Calculated properties

When the (110) surface of V4W5 (space group I4/mmm) (13.0 Å film) is calculated with v2-sregTM, the work function φ is 4.94 eV.
We ran HSE06 hybrid DFT on the WRh5(010) surface (space group No. 38) (8.2 Å thick) and found that its work function φ is 4.34 eV.
When a film, in (110) orientation, of ScPt2In (thickness of about 7 Å, with substitution of the outermost In by Al) is calculated with r2SCAN meta-GGA (remark: doubtful), the work function φ is 4.31 eV.
We ran DFT (PBEsol) on a film, in (010) orientation, of Hf3Ti2In (~13 Å thick ({110} of the parent tetragonal lattice), outermost Ti replaced by Zr) and found that its work function φ is 4.23 eV.